DFT results

[MEAM (force field)] CoCu (space group C2/m), (100) surface, 20.6 Å film: surface energy per unit area = 1.49 J/m^2
[PBE] trigonal Ge2SiC(11-20) surface (space group No. 156), 7.1 Å thick film: CBM depth below vacuum = 4.23 eV
[r2SCAN] monoclinic GaAl4Sb5 (space group No. 8), neutral point defect Sb_{Al} (site 2 of 2), pure-element reservoirs, 50-atom supercell: formation energy E_f = 2.02 eV
[WC] trigonal Sn3Ge5Si4 (space group No. 156), neutral point defect Va_{Sn} (next to 3 Ge and 1 Si), pure-element reservoirs, 36-atom supercell (remark: doubtful: it includes the strain energy of another functional's geometry): formation energy E_f = 0.28 eV